DFT results

Crystal  Space group  System  Method  Remark  Result
N on O's site in amorphous In-Ga-Zn oxide (In:Ga:Zn = 2:1:1)  -  mean over sites  r2SCAN meta-GGA  a learned potential made the glass; not checked against measurements, and a related check on crystals missed; a single hole may be bound too weakly  effective Hubbard correlation energy U of the defect 0.23 eV
gas-phase reaction RuCl3 → RuCl2 + Cl  -  -  a collision-limit estimate on r2SCAN-D4//PBE0-D3(BJ) with Lindemann falloff  not checked against measurements; spin-orbit coupling is treated only roughly  log10 of an upper bound on the rate constant in s⁻¹ at 300 °C, in 100 Pa of N2 -12.0
a-ZrO2/a-Al2O3 stack  -  Zr atom (bonded to 6 O at 1.97 to 2.25 Å; 6.0 Å into the amorphous ZrO2 from the interface) in a stack  HSE06 ΔSCF  atoms' shifts narrowly missed their lab check; one small model of the interface  ΔEB(Zr 3d) referenced to the average line position inside the a-ZrO2 layer -0.15 eV
Nb  -  orientation-averaged, single crystal, diffuse surface scattering (p = 0)  r2SCAN+SOC + a Boltzmann size-effect model  not checked against measurements; the phonons aren't converged  line resistivity at 295 K (5 nm CD, aspect ratio 1) 27.3 μΩ cm; line resistivity at 295 K (10 nm CD, aspect ratio 1) 23.2 μΩ cm; line resistivity at 295 K (20 nm CD, aspect ratio 1) 21.3 μΩ cm; line resistivity at 295 K (50 nm CD, aspect ratio 1) 20.2 μΩ cm
gaseous MoMe5  -  name: pentamethylmolybdenum  CCSD(T)//ωB97X-D3(BJ)  not checked against measurements  IP_vert 7.11 eV; IP_ad (cation rearranges during geometry optimization) 6.70 eV; adiabatic electron affinity Eea 1.19 eV; anion VDE 2.31 eV
HfN  Fm-3m, cubic  (1 1 0) surface, Hf atom 1.53 Å beneath the outermost atom of a slab with a stepped cut, thickness 16.0 Å, in-plane cell 4.52 Å × 6.40 Å  r2SCAN meta-GGA  r2SCAN probably overstates the clean faces' magnetism  QTAIM atomic charge 1.75 e; shortest Hf-N interatomic distance 2.189 angstrom; local magnetic moment 0.18 μ_B
solute carbon at the asymmetric (10 -6 -4 1)/(8 -6 -2 -9) interface between two hcp ruthenium grains misoriented by 70°  -  lowest-energy decoration found, 1.99 solute atoms per nm²  DFT (PBEsol)  not checked against measurements; the solute changed the boundary's structure; a lower structure may exist  segregation energy from its most stable site in bulk Ru, mean per solute atom (negative if bound) -1.62 eV
rock salt GaN with Zn on 25% of the cation sites and Nb on 12.5% of the cation sites  -  stress-free, one quasi-random Ga30Zn12Nb6N48 cell  HSE06 on r2SCAN+rVV10 geometries  not checked against measurements  valence band offset relative to the wurtzite phase (anion-aligned) -0.34 eV; CBM relative to wurtzite CBM (aligned at the anions) -0.08 eV
loss of one H atom from adsorbed CCHCHCHC to the Al/Rh-terminated RhAl(110) surface, leaving CCHCHCC* and H*  -  -  r2SCAN+rVV10//rev-vdW-DF2  not checked against measurements  ΔE_rxn (species adsorbed separately) 0.49 eV
gas-phase protolysis Co(tmeda)Cl2 + HCOOH → Co(tmeda)(HCOO)Cl + HCl  -  tmeda: tetramethylethylenediamine  collision-limit rate theory on PW6B95-D3(BJ)//ωB97X-D3(BJ)  the same calculation in ωB97M-V missed its lab check on rates; no saddle was found, and the real rate may be far lower; a second search found a slower path, over a saddle  log10 k∞ at 100 °C (upper limit, k∞ in cm³ molecule⁻¹ s⁻¹) -14.8; log10 k∞ at 200 °C (upper limit, k∞ in cm³ molecule⁻¹ s⁻¹) -13.9; log10 k∞ at 300 °C (upper limit, k∞ in cm³ molecule⁻¹ s⁻¹) -13.3; log10 k∞ at 400 °C (upper limit, k∞ in cm³ molecule⁻¹ s⁻¹) -12.9
free pair of neutral neon and iridium atoms  -  lowest-energy state found, classical scattering from the repulsive branch, Ne incident on Ir at rest, as a function of laboratory energy  scalar-relativistic r2SCAN  not checked against measurements  nuclear stopping power per unit atomic number density at 110 eV 64.1 eV Å²; nuclear stopping power per unit atomic number density at 331 eV 117 eV Å²; nuclear stopping power per unit atomic number density at 1105 eV 203 eV Å²; nuclear stopping power per unit atomic number density at 3315 eV 304 eV Å²
clean TiN (100) facet  -  reaction [C4H11O3Si]* + Ru(tmm)(CO)3 → [C4H11O3Si]Ru(tmm)(CO)2* + CO (Ru(tmm)(CO)3 = tricarbonyl(trimethylenemethane)ruthenium) at a full inhibitor layer of butyltrihydroxysilane (bound by Si(nBu)(OH)3 → SiC4H11O3* + ½ H2; 5.6 per nm²), slab cell with a surface area of 1.78 nm²  optB88-vdW//r2SCAN+rVV10  not checked against measurements; from a constrained structure, not a true saddle  apparent activation energy relative to the separated reactants 7.81 eV